Calculated properties

Crystal & Symmetry & System & Method & Dilatation ΔV/V [%] \\
\hline
rhombohedral Nb₂LiNaSe₆ & R32 & under 1.5 GPa pressure & PBE & -2.453 \\
WC-type MoP & - & under 10 GPa pressure & PBE & -4.148 \\
tetragonal PbCdAs₂ & P4̄m2 & under 2 GPa pressure & PBE & -4.205 \\
hexagonal InTi₂C & P6₃/mmc & under 9 GPa pressure & PBEsol & -5.512 \\
Ti2CN & R-3m & at 2.5 GPa & PBEsol & -0.860 \\
trigonal SnCuAg₂ & P3m1 & under 5 GPa pressure & r²SCAN & -5.044 \\
tetragonal LiSbHf₂O₆ & I4̄2m & under 2 GPa pressure & PBEsol & -1.184 \\
trigonal AlInCu₂O₄ & P3̄m1 & under 3 GPa pressure & PBE & -2.213 \\
rhombohedral CrTi₄N₅ & R3̄m & under 6 GPa pressure & PBE & -2.111 \\
Zr3Si3P8 & P-6 & at 15 GPa & PBEsol & -14.63 \\
tetragonal Ga₄PBi₂Sb & I4̄2m & under 2 GPa pressure & PBEsol & -3.472 \\
tetragonal AlBiTi₂O₆ & P4/mmm & under 2.5 GPa pressure & r²SCAN & -1.280 \\
HfNbNi2 & P4/mmm & at 9 GPa & PBEsol & -4.294 \\
tetragonal PbZnS₂ & P4mm & under 1 GPa pressure & rev-vdW-DF2 & -2.683 \\
tetragonal CdSbAlS₄ & I4̄ & under 4.5 GPa pressure & PBEsol & -12.05 \\
Cu2ZnSnO4 & P-3m1 & at 4 GPa & LDA & -3.210 \\
BAl2N3 & P3m1 & at 9 GPa & PBEsol & -3.588 \\
tetragonal TaLuO₄ & P4̄m2 & under 10 GPa pressure & PBE & -5.057 \\
trigonal MoVSSeTe₂ & P3m1 & under 1.5 GPa pressure & PBE+D3(BJ) & -2.761 \\
tetragonal WNbSr₂O₆ & P4/m & under 4 GPa pressure & r²SCAN & -1.997 \\
Fe4RhCo3 & P4/mmm & at 6 GPa & PBEsol & -2.553 \\
hexagonal AlB₇P₈ & P6̄m2 & under 3 GPa pressure & PBE+D3(BJ) & -7.399 \\
hexagonal Al₂Zn₂O₅ & P6₃/mmc & under 8 GPa pressure & PBEsol & -3.878 \\
TaNBr & P3m1 & at 1.5 GPa & PBE+D3(BJ) & -2.569 \\
tetragonal SnTiPb₂O₆ & P4/mmm & under 15 GPa pressure & PBE & -7.612 \\
tetragonal Ti₂SrGeO₆ & P4/mmm & under 6 GPa pressure & PBEsol & -2.901 \\
trigonal Al₃B₅N₈ & P3m1 & under 2 GPa pressure & PBE+D3(BJ) & -4.784 \\
trigonal Pb₃Si₅C₄ & P3m1 & under 8 GPa pressure & PBEsol & -7.316 \\
tetragonal Ca₄NSbBr₂ & I4̄m2 & under 3 GPa pressure & PBEsol & -6.410 \\
Sc3GaO6 & R3 & at 5 GPa & PBEsol & -3.046 \\
tetragonal FeMnVTi & P4mm & under 2.5 GPa pressure & PBEsol & -1.044 \\
trigonal Ge₂VBiS₅ & P3m1 & under 3 GPa pressure & rVV10 & -5.210 \\